We ran r²SCAN on ZrSi2CGe2 (Imm2) (+1.5% biaxial strain in the (100) plane) and found that its mean density of states in a window of roughly ±0.2 eV centred on EF is 0.277 states/eV per atom and its mean in-plane normal stress in the tension-positive convention is 3.075 GPa.
When In4GaAl3Sb8 (#119) is calculated with PET-MAD-S 1.6+D3(BJ) (machine-learned potential), the E_form is -0.2 eV per atom.
When Rh3Al5 (#187) is calculated with HSE (remark: without LO-TO splitting), the top zone-centre optical mode is 368 1/cm.
We ran WC on La2Cr2O3S2 (#139) (remark: not the ground state) and found that its magnetic moment is 0.9 μ_B/atom.
We ran SG4 on Hf5SnSe12 (#22) and found that its E_form is -1.1 eV per atom.
We ran HSE on CoNiCu2 (#119) (remark: doubtful: the cells may be in different spin or electronic states, so their differences needn't come from the stated change) and found that its E_form is 0.0 eV per atom.
We ran LDA on InB4NP4 (#160) and found that its V/N is 12 Å3/atom.
When Ba2GaVO6 (#225) is calculated with LDA (remark: doubtful), the mh* (harmonic average over directions) is 1.289 m₀.